Simulation summary

Zr2MoWO10 in Cm by GGA-PBE (remark: doubtful: it includes the strain energy of another functional's geometry) => mixing enthalpy with respect to Pm ZrMoO5 and Pm ZrWO5 0.797 meV atom⁻¹